Calculated properties

Al3PtTi2 in P63/mmc
functional: PBEsol
formation enthalpy: -0.68 eV atom⁻¹

NiPtW in I4mm
functional: PBEsol
mean density of states in a window of roughly ±0.2 eV centred on EF: 0.860 states/eV per atom
mean Fermi velocity ⟨vF⟩: 3.861 10⁵ m/s

ZrTiN in C2/m, (001) surface, 4.9 Å film
functional: r²SCAN
surface energy σ: 1.87 J/m²

IrBa3O6 in C2/m, (010) face, 6.0 Å thick layer
functional: HISS
remark: not the ground state
electron affinity: 2.33 eV